Computed values

crystal  symmetry  case  theory  remark  result
Pd₅SbSe₂  I4/mmm  -  r2SCAN+rVV10  -  Pugh ratio (K/G) 2.41
PbI2 on MoO3  -  -  HSE06 with a spin-orbit shift  unreliable, as it has next to no gap  theoretical bandgap of MoO₃ 3.037 eV; theoretical bandgap of PbI₂ 2.450 eV
ordered VSe₁.₅S₀.₅  Pm  -  r2SCAN with spin–orbit coupling  -  magnetic anisotropy constant K 0.26 MJ/m³; magnetocrystalline anisotropy (MCA) 0.095 meV per magnetic atom; μ₀H_a 3.0 T; magnetic hardness parameter κ 2.62; upper limit of the energy product 9 kJ/m³
Fe₂GePt  P4/mmm  -  DFT (r2SCAN)  -  absolute value of the nuclear quadrupole coupling constant of germanium 0.275 MHz; max. NQR freq. (Ge) 0.046 MHz
AlFe₁₄Ti  Cmmm  -  r2SCAN with spin–orbit coupling  -  Ti orbital magnetic moment (spin quantization axis along c) -0.017 μ_B; orbital magnetic moment of titanium with spins along the b axis -0.016 μ_B
Rb₂PtCl₆ (rubidium chloroplatinate)  Fm3̄m  hole carriers  HSE06 with spin–orbit coupling  -  thermopower at room temperature for a doping level of 1e+18 cm⁻³ 741 μV/K; thermopower at room temperature for a doping level of 1e+19 cm⁻³ 543 μV/K; thermopower at room temperature for a doping level of 1e+20 cm⁻³ 345 μV/K; thermopower at room temperature for a doping level of 1e+21 cm⁻³ 150 μV/K
BaPtSb  P6̄m2  -  r2SCAN+rVV10  -  fraction of daylight transmitted by a 10-nm-thick film 45 %
Mg2Ir2Ge3  C2/m  193Ir Mössbauer spectrum  DFT (r2SCAN)  -  QS(Ir) -0.87 mm/s; EFG Vzz (Ir) -5.62 ×10²¹ V/m²; EFG asymmetry (Ir) 0.02
Y2PtSn2  C2/m  -  DFT (r2SCAN)  -  EFG Vzz (Pt) -10.3 ×10²¹ V/m²; EFG asymmetry (Pt) 0.94
ScCu₂Ga–AlGaAs₂ (001) interface  -  -  DFT (r2SCAN)  -  interface energy per unit area 0.23 J/m2
Al₂MnPd₅  I4/mmm  -  r2SCAN with spin–orbit coupling  -  magnetic anisotropy constant K -0.17 MJ/m³; magnetocrystalline anisotropy (MCA) -0.12 meV per magnetic atom
Au₂BaGaZn  I4̄m2  -  DFT (r2SCAN)  -  absolute value of the nuclear quadrupole coupling constant of gold 138 MHz; max. NQR freq. (Au) 69.3 MHz